At the r²SCAN level, Na_Hf in m-HfO₂ (net charge -3 e) (remark: such values missed their lab check, which had only other elements; the frozen core may make Hf's shifts 10 to 20% too large) shows a Hf 4f EB(defective) − EB(pristine) in the initial-state picture for an atom 3.2 Å from the defect centre of -0.90 eV, a Hf 4f EB(defective) − EB(pristine) in the initial-state picture for an atom 3.3 Å from the defect centre of -0.65 eV, a Hf 4f BE(defective) − BE(pristine), initial state only, 2-atom mean for the lower-valued of 2 kinds of site at 3.4 Å from the defect centre of -0.80 eV, an average initial-state Hf 4f core-level shift (CLS, binding-energy scale) from pristine bulk for 2 atoms in the shell 3.4 Å from the defect center, higher in value of the shell's 2 environments of -0.66 eV and a Hf 4f EB(defective) − EB(pristine) in the initial-state picture for an atom 3.5 Å from the defect centre of -0.66 eV.